Calculated properties

- isolated neutral Cu–Ba atom pair, lowest-energy electronic state found: scalar-relativistic r²SCAN highest occupied orbital energy (2.2 Å apart) -2.80 eV, highest occupied orbital energy (2.4 Å apart) -2.85 eV
- an isolated pair of neutral Ge and Cs atoms, lowest electronic state found: scalar-relativistic r²SCAN highest occupied orbital energy (1.3 Å apart) -3.23 eV, highest occupied orbital energy (1.4 Å apart) -3.23 eV, highest occupied orbital energy (1.5 Å apart) -3.21 eV, highest occupied orbital energy (1.6 Å apart) -3.16 eV, highest occupied orbital energy (1.8 Å apart) -3.04 eV, highest occupied orbital energy (2 Å apart) -2.90 eV
- isolated neutral Ne–Mg atom pair, lowest-energy electronic state found: scalar-relativistic r²SCAN highest occupied orbital energy (0.1 Å apart) -2.06 eV, highest occupied orbital energy (0.125 Å apart) -1.89 eV, highest occupied orbital energy (0.15 Å apart) -3.53 eV, highest occupied orbital energy (0.2 Å apart) -8.68 eV, highest occupied orbital energy (0.25 Å apart) -7.72 eV, highest occupied orbital energy (0.3 Å apart) -6.37 eV
- isolated neutral Ar–Hg atom pair, lowest-energy electronic state found: scalar-relativistic r²SCAN highest occupied orbital energy (1.3 Å apart) -3.76 eV, highest occupied orbital energy (1.4 Å apart) -3.78 eV, highest occupied orbital energy (1.5 Å apart) -3.87 eV, highest occupied orbital energy (1.6 Å apart) -4.02 eV, highest occupied orbital energy (1.8 Å apart) -4.47 eV, highest occupied orbital energy (2 Å apart) -5.02 eV
- isolated neutral Cd–Xe atom pair, lowest-energy electronic state found: scalar-relativistic r²SCAN highest occupied orbital energy (1.4 Å apart) -3.50 eV, highest occupied orbital energy (1.5 Å apart) -3.54 eV, highest occupied orbital energy (1.6 Å apart) -3.58 eV, highest occupied orbital energy (1.8 Å apart) -3.70 eV, highest occupied orbital energy (2 Å apart) -3.88 eV, highest occupied orbital energy (2.2 Å apart) -4.13 eV
- isolated neutral Zr–Sb atom pair, lowest-energy electronic state found: scalar-relativistic r²SCAN highest occupied orbital energy (0.35 Å apart) -4.66 eV, highest occupied orbital energy (0.4 Å apart) -3.71 eV, highest occupied orbital energy (0.45 Å apart) -3.30 eV, highest occupied orbital energy (0.5 Å apart) -4.05 eV, highest occupied orbital energy (0.6 Å apart) -4.06 eV, highest occupied orbital energy (0.7 Å apart) -4.39 eV
- isolated neutral K–Lu atom pair, lowest-energy electronic state found: scalar-relativistic r²SCAN highest occupied orbital energy (0.7 Å apart) -3.94 eV, highest occupied orbital energy (0.8 Å apart) -4.03 eV, highest occupied orbital energy (0.9 Å apart) -4.13 eV, highest occupied orbital energy (1 Å apart) -3.98 eV, highest occupied orbital energy (1.1 Å apart) -4.02 eV, highest occupied orbital energy (1.2 Å apart) -3.17 eV
- an isolated pair of neutral Ar and Tl atoms, lowest electronic state found: scalar-relativistic r²SCAN highest occupied orbital energy (1.3 Å apart) -2.80 eV, highest occupied orbital energy (1.4 Å apart) -2.75 eV, highest occupied orbital energy (1.5 Å apart) -2.69 eV, highest occupied orbital energy (1.6 Å apart) -2.63 eV, highest occupied orbital energy (1.8 Å apart) -2.56 eV, highest occupied orbital energy (2 Å apart) -2.56 eV
- an isolated pair of neutral Cu and Tc atoms, lowest electronic state found: scalar-relativistic r²SCAN highest occupied orbital energy (1.3 Å apart) -3.74 eV, highest occupied orbital energy (1.4 Å apart) -3.68 eV, highest occupied orbital energy (1.5 Å apart) -3.77 eV, highest occupied orbital energy (1.6 Å apart) -3.54 eV, highest occupied orbital energy (1.8 Å apart) -3.36 eV, highest occupied orbital energy (2 Å apart) -3.28 eV
- an isolated pair of neutral Y and In atoms, lowest electronic state found: scalar-relativistic r²SCAN highest occupied orbital energy (0.3 Å apart) -4.49 eV, highest occupied orbital energy (0.35 Å apart) -4.55 eV, highest occupied orbital energy (0.4 Å apart) -3.52 eV, highest occupied orbital energy (0.45 Å apart) -4.06 eV, highest occupied orbital energy (0.5 Å apart) -3.92 eV, highest occupied orbital energy (0.6 Å apart) -4.11 eV
- isolated neutral Ar–La atom pair, lowest-energy electronic state found: scalar-relativistic r²SCAN highest occupied orbital energy (1.2 Å apart) -2.94 eV, highest occupied orbital energy (1.3 Å apart) -2.59 eV, highest occupied orbital energy (1.4 Å apart) -2.49 eV, highest occupied orbital energy (1.5 Å apart) -2.84 eV, highest occupied orbital energy (1.6 Å apart) -2.80 eV, highest occupied orbital energy (1.8 Å apart) -2.71 eV
- isolated neutral As–Pd atom pair, lowest-energy electronic state found: scalar-relativistic r²SCAN highest occupied orbital energy (1.3 Å apart) -4.97 eV, highest occupied orbital energy (1.4 Å apart) -4.89 eV, highest occupied orbital energy (1.5 Å apart) -4.85 eV, highest occupied orbital energy (1.6 Å apart) -4.77 eV, highest occupied orbital energy (1.8 Å apart) -4.86 eV, highest occupied orbital energy (2 Å apart) -4.96 eV
- isolated neutral As–Sn atom pair, lowest-energy electronic state found: scalar-relativistic r²SCAN highest occupied orbital energy (2.2 Å apart) -5.75 eV
- isolated neutral Sr–Ag atom pair, lowest-energy electronic state found: scalar-relativistic r²SCAN highest occupied orbital energy (2.2 Å apart) -3.08 eV, highest occupied orbital energy (2.4 Å apart) -3.15 eV, highest occupied orbital energy (2.6 Å apart) -3.23 eV
- isolated neutral Ba–Pt atom pair, lowest-energy electronic state found: scalar-relativistic r²SCAN highest occupied orbital energy (0.9 Å apart) -3.10 eV, highest occupied orbital energy (1 Å apart) -3.29 eV, highest occupied orbital energy (1.1 Å apart) -3.26 eV, highest occupied orbital energy (1.2 Å apart) -3.18 eV, highest occupied orbital energy (1.3 Å apart) -3.10 eV, highest occupied orbital energy (1.4 Å apart) -3.06 eV
- isolated neutral B–Hf atom pair, lowest-energy electronic state found: scalar-relativistic r²SCAN highest occupied orbital energy (1 Å apart) -3.62 eV, highest occupied orbital energy (1.1 Å apart) -3.69 eV, highest occupied orbital energy (1.2 Å apart) -3.57 eV, highest occupied orbital energy (1.3 Å apart) -3.69 eV, highest occupied orbital energy (1.4 Å apart) -3.70 eV, highest occupied orbital energy (1.5 Å apart) -4.07 eV
- isolated neutral Ar–Pb atom pair, lowest-energy electronic state found: scalar-relativistic r²SCAN highest occupied orbital energy (0.7 Å apart) -3.56 eV, highest occupied orbital energy (0.8 Å apart) -3.50 eV, highest occupied orbital energy (0.9 Å apart) -3.57 eV, highest occupied orbital energy (1 Å apart) -3.68 eV, highest occupied orbital energy (1.1 Å apart) -3.76 eV, highest occupied orbital energy (1.2 Å apart) -3.77 eV
- isolated neutral Ga–Xe atom pair, lowest-energy electronic state found: scalar-relativistic r²SCAN highest occupied orbital energy (0.7 Å apart) -2.53 eV, highest occupied orbital energy (0.8 Å apart) -2.38 eV, highest occupied orbital energy (0.9 Å apart) -2.37 eV, highest occupied orbital energy (1 Å apart) -2.43 eV, highest occupied orbital energy (1.1 Å apart) -2.51 eV, highest occupied orbital energy (1.2 Å apart) -2.58 eV
- isolated neutral Ni–Kr atom pair, lowest-energy electronic state found: scalar-relativistic r²SCAN highest occupied orbital energy (0.25 Å apart) -2.86 eV, highest occupied orbital energy (0.3 Å apart) -2.16 eV, highest occupied orbital energy (0.35 Å apart) -5.12 eV, highest occupied orbital energy (0.4 Å apart) -4.24 eV, highest occupied orbital energy (0.45 Å apart) -3.87 eV, highest occupied orbital energy (0.5 Å apart) -2.97 eV
- isolated neutral Sr–Hg atom pair, lowest-energy electronic state found: scalar-relativistic r²SCAN highest occupied orbital energy (0.35 Å apart) -4.44 eV, highest occupied orbital energy (0.4 Å apart) -3.21 eV, highest occupied orbital energy (0.45 Å apart) -3.02 eV, highest occupied orbital energy (0.5 Å apart) -2.80 eV, highest occupied orbital energy (0.6 Å apart) -2.76 eV, highest occupied orbital energy (0.7 Å apart) -3.06 eV
- isolated neutral Kr–Cs atom pair, lowest-energy electronic state found: scalar-relativistic r²SCAN highest occupied orbital energy (2.2 Å apart) -2.21 eV, highest occupied orbital energy (2.4 Å apart) -2.17 eV, highest occupied orbital energy (2.6 Å apart) -2.16 eV, highest occupied orbital energy (2.8 Å apart) -2.16 eV, highest occupied orbital energy (3 Å apart) -2.16 eV, highest occupied orbital energy (3.25 Å apart) -2.18 eV
- isolated neutral Kr–Ta atom pair, lowest-energy electronic state found: scalar-relativistic r²SCAN highest occupied orbital energy (0.8 Å apart) -3.48 eV, highest occupied orbital energy (0.9 Å apart) -3.50 eV, highest occupied orbital energy (1 Å apart) -3.54 eV, highest occupied orbital energy (1.1 Å apart) -4.40 eV, highest occupied orbital energy (1.2 Å apart) -4.03 eV, highest occupied orbital energy (1.3 Å apart) -3.21 eV
- an isolated pair of neutral Rh and In atoms, lowest electronic state found: scalar-relativistic r²SCAN highest occupied orbital energy (1.4 Å apart) -4.00 eV, highest occupied orbital energy (1.5 Å apart) -3.93 eV, highest occupied orbital energy (1.6 Å apart) -3.98 eV, highest occupied orbital energy (1.8 Å apart) -3.82 eV, highest occupied orbital energy (2 Å apart) -3.99 eV, highest occupied orbital energy (2.2 Å apart) -4.24 eV
- isolated neutral B–Bi atom pair, lowest-energy electronic state found: scalar-relativistic r²SCAN highest occupied orbital energy (1.1 Å apart) -7.25 eV, highest occupied orbital energy (1.2 Å apart) -7.12 eV, highest occupied orbital energy (1.3 Å apart) -6.92 eV, highest occupied orbital energy (1.4 Å apart) -6.68 eV, highest occupied orbital energy (1.5 Å apart) -6.45 eV, highest occupied orbital energy (1.6 Å apart) -6.23 eV